| formula | symmetry | case | theory | result |
|---|---|---|---|---|
| GaAlAsSb | P3m1 | -1.2% biaxial strain in the (0001) plane | PBEsol | elastic strain energy 3.659 meV per atom; avg. in-plane stress (+ = tension) -1.769 GPa |
| BeCN2 | I-4m2 | -2% [001] uniaxial strain | PET-OMat-S (machine-learned potential) | elastic strain energy 4.730 meV per atom; stress along the uniaxial loading direction (positive for tension) -7.519 GPa |
| H6IrLa | R-3m | under biaxial strain of +2.4% in the (11-20) plane, other dimensions fixed | r2SCAN+D3(BJ) | elastic strain energy 5.715 meV per atom; avg. in-plane stress (+ = tension) 3.944 GPa |
| Al2InP3 | I-4m2 | +1% [001] uniaxial strain | PBEsol | elastic strain energy 0.470 meV per atom; stress along the uniaxial loading direction (positive for tension) 0.722 GPa |
| TiO2-II | Pbcn | -0.5% biaxial strain in the (001) plane | r²SCAN | elastic strain energy 0.591 meV per atom; avg. in-plane stress (+ = tension) -1.877 GPa |
| CaF6Pd | Fm-3m | +1% (111) biaxial strain | PET-OMat-S (machine-learned potential) | elastic strain energy 0.502 meV per atom; avg. in-plane stress (+ = tension) 0.435 GPa |
| Ta6NiPt3 | Amm2 | +0.75% biaxial strain in the (100) plane | EAM (force field) | elastic strain energy 1.496 meV per atom; avg. in-plane stress (+ = tension) 1.898 GPa |
| Sc3In3GaN7 | R3m | +1% biaxial strain in the (0001) plane | PET-OMat-S (machine-learned potential) | elastic strain energy 3.002 meV per atom; avg. in-plane stress (+ = tension) 3.971 GPa |
| Ba2Nb2O7 | C2/m | +3% uniaxial strain along [010] | MACE-MPA-0 (machine-learned potential) | elastic strain energy 2.155 meV per atom; stress along the uniaxial loading direction (positive for tension) 1.109 GPa |
| 2H-GeSi | - | +2.4% (0001) biaxial strain | GFN1-xTB (tight binding) | elastic strain energy 12.79 meV per atom; avg. in-plane stress (+ = tension) 3.514 GPa |
| HfN2Zn | P3m1 | +3% [0001] uniaxial strain | rMS-RPBEl | elastic strain energy 11.14 meV per atom; stress along the uniaxial loading direction (positive for tension) 9.553 GPa |
| Föppl-structure lithium peroxide | - | under biaxial strain of +2% in the (11-20) plane, other dimensions fixed | PBEsol | elastic strain energy 3.531 meV per atom; avg. in-plane stress (+ = tension) 3.357 GPa |
| Ga5InSb6 | P3m1 | -3% (10-10) biaxial strain | PET-OMat-S (machine-learned potential) | elastic strain energy 15.73 meV per atom; avg. in-plane stress (+ = tension) -2.779 GPa |
| indium monosulfide | Pnnm | -0.5% (100) biaxial strain | optB88-vdW | elastic strain energy 0.229 meV per atom; avg. in-plane stress (+ = tension) -0.321 GPa |
| Br6InK2Tl3 | C2 | under biaxial strain of +1.5% in the (001) plane, other dimensions fixed | r²SCAN | elastic strain energy 1.931 meV per atom; avg. in-plane stress (+ = tension) 0.543 GPa |
| In2Mg2O5 | R3m | +1.5% [0001] uniaxial strain | PET-MAD-S 1.6 (machine-learned potential) | elastic strain energy 1.575 meV per atom; stress along the uniaxial loading direction (positive for tension) 2.627 GPa |